Simulation summary

- Mo2VW (P4/mmm, tetragonal): DFT-r2SCAN energy of formation -0.1 eV/atom
- Cl6RbV (C2/m, monoclinic): r²SCAN+rVV10 energy of formation -1.5 eV/atom
- eakerite (Ca2Al2SnSi6O18(OH)2·2H2O): DFT-r2SCAN energy of formation -2.6 eV/atom
- CuInSiTe4 (I-4): r²SCAN+rVV10 energy of formation -0.2 eV/atom
- Ag2AuGa8 (C2/m, monoclinic): DFT-r2SCAN energy of formation 0.0 eV/atom
- AlCa2Rh (R3m, rhombohedral): r²SCAN+rVV10 energy of formation -0.5 eV/atom
- Ba3In7Pt4 (C2/m, monoclinic): DFT-r2SCAN energy of formation -0.7 eV/atom
- Hf4In3Mn (P4/mmm, tetragonal): DFT-r2SCAN energy of formation -0.2 eV/atom
- BrCsF2 (Pnma, orthorhombic): DFT-r2SCAN energy of formation -1.9 eV/atom
- K2MnHf2Te6 (C2/m): r²SCAN+rVV10 energy of formation -1.0 eV/atom
- Ca5Zn2Ga (I4/mcm): DFT-r2SCAN energy of formation -0.3 eV/atom
- MnSbSe3Tl (P2_1/m, monoclinic): r²SCAN+rVV10 energy of formation -0.5 eV/atom
- Sr3RhZn (Pmmn): DFT-r2SCAN energy of formation -0.2 eV/atom
- Co2RhSc4 (R-3m, rhombohedral): DFT-r2SCAN energy of formation -0.4 eV/atom
- Li2PmSmSe4 (P2/m): DFT-r2SCAN energy of formation -1.9 eV/atom
- AmNaO6SrW (Cm, monoclinic): DFT-r2SCAN energy of formation -2.8 eV/atom
- Cu2CoMn3(PO4)6 (P1): r²SCAN+U energy of formation -2.0 eV/atom
- FeGe3La (Cmmm, orthorhombic): DFT-r2SCAN energy of formation -0.4 eV/atom
- Te3Y2 (R-3, rhombohedral): r²SCAN+rVV10 energy of formation -1.7 eV/atom
- F4GaIn (C2/m, monoclinic): DFT-r2SCAN energy of formation -2.5 eV/atom
- Fe5K17O16 (Cm, monoclinic): r²SCAN+U energy of formation -1.6 eV/atom
- K8Sb4Sn (Fd-3m, cubic): r²SCAN+rVV10 energy of formation -0.6 eV/atom
- Ag4Cl3I (I-42m, tetragonal): r²SCAN+rVV10 energy of formation -0.5 eV/atom
- KS2Yb (R-3m, rhombohedral): DFT-r2SCAN energy of formation -1.9 eV/atom
- ClCs5I4 (Immm, orthorhombic): r²SCAN+rVV10 energy of formation -1.9 eV/atom
- AgO8ScSe2 (R-3, rhombohedral): DFT-r2SCAN energy of formation -1.3 eV/atom
- CaCo2GeSi (I4mm, tetragonal): DFT-r2SCAN energy of formation -0.5 eV/atom
- Ti4O (Pmmm): DFT-r2SCAN energy of formation -1.2 eV/atom
- Zr4C3P (P63/mmc): DFT-r2SCAN energy of formation -1.1 eV/atom
- MgMoO6Sr2 (Fm-3m, cubic): DFT-r2SCAN energy of formation -2.9 eV/atom
- Ni3PtGa2 (Cmmm): DFT-r2SCAN energy of formation -0.4 eV/atom
- ScZr5Al3 (P63/mcm): DFT-r2SCAN energy of formation -0.4 eV/atom